Ga2InSb3 [#156] by PBE → formation energy per atom -0.13 eV/atom
hcp Y [P63/mmc], +2.4% biaxial strain in the (0001) plane by PBEsol → theoretical energy band gap 0.00 eV; vs experimental value: unstrained Y (α, P63/mmc): band gap = 0 eV (a metal, no gap)
Al6Ti5Rh [#123] by LDA → V/N 15.1 Å^3/atom
HgPb3S2Se2 [#8] by r2SCAN → mass per unit volume 6.600 g cm⁻³, mean NN distance 2.739 Å, lattice constant a 15.65 Å, cell parameter along the b axis 4.434 Å, lattice constant c 9.415 Å, β (conventional cell) 126.5 deg